Computed values

Formula & Symmetry & Case & Method & Near-Fermi-level density of states (DOS, window half-width ≈ 0.4 eV) [states/eV per atom] \\
\hline
SrHfCu4Al2 & P-6m2 & neutral Hf-on-Cu antisite (11-fold site), 32-atom cell & r²SCAN & 0.513 \\